La₃Ir₂O (space group C2/c); r2SCAN; net magnetization 0.0 μB/atom
ordered AlSb₀.₇₅As₀.₂₅ (space group P4̄3m); G0W0 with spin-orbit coupling; theoretical electronic band gap 1.5 eV
X2 phase yttrium monosilicate; Boltzmann equation in r²SCAN; fractional contribution of intermode tunnelling to κph at T = 300 K from the phonon Boltzmann equation in r2SCAN 13.00 %; κph anisotropy ratio (max/min, 300 K, r2SCAN-BTE) 1.10; minimum over directions of the lattice thermal conductivity κl at 300 K from r2SCAN Boltzmann transport 3.59 W m⁻¹ K⁻¹; mean phonon Γ/ω at 300 K (r2SCAN BTE) 1.80 %; mean κ_lat at T = 300 K obtained by solving the phonon Boltzmann equation with r2SCAN force constants 3.75 W m⁻¹ K⁻¹; mean phonon thermal conductivity κph at 300 K and 20 nm grain size calculated with the r2SCAN functional 1.92 W m⁻¹ K⁻¹; vs observed: thermal conductivity 4.4 W/(m K) (monoclinic C2/c, single crystal, 303 K, undoped)
TiIrGe (2 1 0) (space group Pnma); r2SCAN; surface energy 1.7 J/m^2